{"formula": "Sc5SiSe2S3", "sg": "C2/m, #12", "xc": "vdW-DF2", "remark": "doubtful: it includes the strain energy of another functional's geometry", "energy of mixing from Sc5SiSe5 and Sc5SiS5 in the C2/m structure [meV/atom]": 13.46}